r²SCAN+rVV10 predicts that the reaction Ga (adatom) + Sb (top layer) → Ga (top layer) + Sb (adatom) (incorporation of an adatom) on clean Si(001)-2×1, with its top layer of Sb (2.36 nm² cell) has a Hirshfeld charge of the Ga atom (as an adatom) of 0.12 e and a Hirshfeld charge of the Ga atom (in the top layer) of 0.07 e.